First-principles data

* SnBi₄S₇ (Cm): hybrid DFT (HSE06) computed E_gap 0.80 eV
* LuOBiS2 (P4/nmm): MN15 computed E_gap 3.01 eV
* HfNb2TiO8 (Cmm2): r2SCAN+D3(BJ) computed E_gap 0.00 eV
* Ti₄Ru₅Ga (P4/mmm), (110) slab, 4.3 Å film: HSE12s computed E_gap 0.00 eV
* MnAsSe (P2₁/c), (001) slab, 8.0 Å film: hybrid DFT (HSE06) computed E_gap 0.00 eV
* TaS₂H (R3m), free-standing 2D crystal, 4 layers: DFT-LDA computed E_gap 1.95 eV
* TlBr (Cmcm), sheet, 2 layers: hybrid DFT (HSE06) computed E_gap 3.26 eV [measured: bulk TlBr (Pm-3m): band gap = 2.7 eV]
* Ti₃InN (R3̄m): hybrid DFT (HSE06) computed E_gap 0.00 eV
* Mn₅FeCo₆ (Cmmm), (010) slab, 6.0 Å film: hybrid DFT (HSE06) computed E_gap 0.00 eV
* NiAl₁₂ (Im3̄): MGGAC computed E_gap 0.00 eV
* NbPt₄Pd₂, (110)-cut slab, about 11 Å thick (on the ordered crystal's own axes): DFT-LDA computed E_gap 0.00 eV
* K₂MgSnTe₄ (I4̄2m), (100) slab, 17.1 Å film: hybrid DFT (HSE06) computed E_gap 1.98 eV
* La2Pd2PAsO2 (P4mm): DFT (r2SCAN) computed E_gap 0.00 eV
* SrPd5Bi2 (Immm): mTASK computed E_gap 0.00 eV
* NaGaO2 (Pna21), (010) surface, 7.2 Å film: hybrid DFT (HSE06) computed E_gap 4.07 eV
* Au3Sn2Sb, (110) film, about 13 Å thick (on the ordered crystal's own axes): DFT (r2SCAN) computed E_gap 0.00 eV
* Nb₂Co₇, (001)-cut slab, about 12 Å thick, with Cu for the outermost Co: hybrid DFT (HSE06) computed E_gap 0.00 eV
* SrAgZnSi₂ (I4̄m2), (100) slab, 4.3 Å film: HSE03 computed E_gap 0.00 eV
* Ca₄N₂ClI (R3̄m), (112̄0) slab, 5.5 Å film: DFT (r2SCAN) computed E_gap 0.94 eV
* Fe₂Al₃ (I4/mmm), (001) slab, 21.4 Å film: WC computed E_gap 0.00 eV
* VMoN₂ (P6̄m2), (112̄0) slab, 7.0 Å film: r2SCAN+D3(BJ)-ATM computed E_gap 0.00 eV
* Au₂SbF₈ (C2/m), free-standing 2D crystal, 1 layer: rev-vdW-DF2 computed E_gap 0.00 eV
* Zr3Ti3CoSe2 (P-62m): BLYP computed E_gap 0.00 eV
* YInSe₃ (P2₁/m), (010) slab, 6.2 Å film: hybrid DFT (HSE06) computed E_gap 2.36 eV